Simulation summary

rutile-type NiF2
functional: BLYP
magnetization M: 0.00 μB/atom

CuMoO4 (space group No. 15)
functional: LDA
magnetization M: 0.12 μB/atom

Re4Fe2PtNi3 (space group No. 99)
functional: r²SCAN
magnetization M: 0.51 μB/atom

FeNi7B4 (space group No. 35), [001]–[010] shear strain: +1.5%
functional: AM05
magnetization M: 0.15 μB/atom

CoPt4Ge3 (space group No. 139), fixed CoPt4Cu3 cell
functional: HSE
magnetization M: 0.00 μB/atom

FeCuC5N6O (space group No. 107), +1.6% biaxial strain in (110), no Poisson relaxation
functional: WC
magnetization M: 0.07 μB/atom

Mn3Sn (space group No. 225), -4.5% [001] uniaxial strain
functional: WC
remark: not the ground state; doubtful
magnetization M: 0.26 μB/atom

PuRh2Si2 (space group No. 139), +1% (100) biaxial strain
functional: HSE
remark: not the ground state
magnetization M: 1.08 μB/atom

Mn4GeC2As (space group P-6m2)
functional: GGA-PBEsol
magnetization M: 0.84 μB/atom

Co6PdFe (space group Pmm2)
functional: LDA
magnetization M: 1.55 μB/atom

Mn2Ni3Au3 (space group Pmmm)
functional: HSE
magnetization M: 1.49 μB/atom

MnNi3 (space group I4/mmm)
functional: r²SCAN
magnetization M: 1.40 μB/atom
measured: MnNi3 (Cu3Au(L1_2) type, ordered, Pm-3m): saturation moment per atom = 1.1 μB (extrapolated to 0 K, highest reported value)

Mo4ReS9Te (space group Cm), -2.4% biaxial strain in the (001) plane, other dimensions held
functional: HSE06+D3(BJ)
magnetization M: 0.06 μB/atom

MnBr3 (space group R-3), spins alternating (10-10) planes
functional: vdW-DF-cx
magnetization M: 0.00 μB/atom

EuCo4P3 (space group No. 123), -1% (001) biaxial strain
functional: HSE
magnetization M: 0.87 μB/atom

MnGa2S2Se2 (space group P1)
functional: LDA+U
magnetization M: 0.71 μB/atom

HNiOF (space group No. 160), collinear uudd ordering
functional: MGGAC
magnetization M: 0.00 μB/atom

WRuCoAl (space group No. 47)
functional: PBEsol+SOC
magnetization M: 0.40 μB/atom

LaFeO3 (space group No. 99)
functional: r²SCAN0
magnetization M: 0.00 μB/atom
measured: LaFeO3 (orthorhombic perovskite, Pnma): saturation moment per atom = 0.0088 μB (single crystal, in a saturating field, weak ferromagnetic moment of canted antiferromagnet, bulk)

Hf2MnPt9 (space group P4/mmm), spins ferromagnetic
functional: mBEEF
magnetization M: 0.39 μB/atom

FeRhAl2 (space group P4/mmm)
functional: r²SCAN
magnetization M: 0.09 μB/atom

Fe2NiZnP (space group P4/mmm)
functional: SOGGA
remark: not the ground state
magnetization M: 0.78 μB/atom

Mn2MoN (space group No. 160), +1% (11-20) biaxial strain
functional: r²SCAN
magnetization M: 1.11 μB/atom

Na2CoS2 (space group No. 72)
functional: LDA
magnetization M: 0.60 μB/atom

KNiAu3C6N6 (space group P312)
functional: LDA
magnetization M: 0.12 μB/atom

CrNi2Te4 (space group No. 12)
functional: GGA-PBEsol
magnetization M: 0.34 μB/atom

FeAl (space group Pm-3m)
functional: PBEsol+SOC
magnetization M: 0.33 μB/atom

MgFeSn (space group P4/nmm), spins up-down-up-down
functional: r²SCAN
magnetization M: 0.00 μB/atom

MnNiZn2 (space group I4/mmm), at 3 GPa
functional: r²SCAN+rVV10
magnetization M: 0.95 μB/atom

BiCrCl6 (space group No. 5), fixed BiCrBr6 cell
functional: rVV10
magnetization M: 0.38 μB/atom

V2Fe (space group I4/mmm)
functional: r²SCAN
remark: doubtful
magnetization M: 0.09 μB/atom

FeTlO3 (space group R-3), +2.25% shear strain between [1-100] and [11-20]
functional: r²SCAN
magnetization M: 0.00 μB/atom